r2SCAN with HSE06 band edges gives the LaGe/O-terminated diamond (110) interface (remark: this method failed its lab check) an n-SBH of 3.17 eV and a p-SBH of 2.12 eV.
r2SCAN+rVV10 gives P-3m1 TiSe2(0001) on Fm-3m CaTe(100) a shortest interatomic distance across the interface of 3.33 Å and an interface dipole of 0.84 eV.